Computed values

PBEsol run on TaNbC2 in P-6m2 finished: average DOS within approximately ±0.4 eV of the Fermi level = 0.742 states/eV per atom
PBE run on GeO4Sn in Cmmm, orthorhombic finished: calculated direct band gap = 0.708 eV
PBE run on VCoSi in Pnma finished: maximum first-shell bond length around cobalt = 2.286 Å
PBE run on Fe2Mn in Fmmm, orthorhombic, +1.6% (010) biaxial strain, out-of-plane dimension fixed finished: average DOS within approximately ±0.2 eV of the Fermi level = 1.176 states/eV per atom, average v_F = 2.951 10⁵ m/s, spin polarization near E_F = 49.30 %, maximum site-projected spin moment = 2.222 μB, direction-averaged in-plane stress σ_ip (positive for tension) = 7.253 GPa